Calculated properties

[r²SCAN + T-matrix and Boltzmann transport] 4H-silicon carbide [P6_3mc, No. 186], substitutional Ti on the C site, 4H polytype, C(h) site, +1 charge state, 1 unpaired electron, off-site Ti akin to an interstitial adjacent to a vacancy, 1×10^20 cm⁻³ defects, no phonon–carrier scattering, directional average (remark: this method missed its lab check on dopants that give free carriers; the defect's scattering is probably a little low; leaves out scattering by the defect's spin or reorientation): reduction of the lattice thermal conductivity at 300 K = 63 %, added thermal resistivity at 300 K = 3.9 m K/kW